Q: What does r2SCAN+rVV10 give for a shorted capacitor of polar (Pca21) ZrO2 (111) between Ru(0001) electrodes (6 cation planes thick, hcp Ru strained to fit the film, abrupt single-domain model, polarization counted from cubic fluorite, with 1/2 N added for each outermost cation at its top interface, polarized away from the top interface, at the interface that the polarization points away from) (remark: not checked against measurements)?
A: The maximum protrusion of film oxygen beyond the film's outermost cations is 1.35 Å.